Simulation summary

NaLi₂Nb₃Rh₃In₃ in Imm2 / TM (remark: doubtful: it includes the strain energy of another functional's geometry) / ΔE_mix vs. F4̄3m LiNbRhIn and F4̄3m NaNbRhIn: 5.809 meV/atom